First-principles data

When a (112̄0)-oriented delta1-molybdenum mononitride surface (film 10.1 angstroms in thickness) is calculated with PBEsol (remark: doubtful: it includes the strain energy of another functional's geometry), the E_surf is 2.2 J m-2.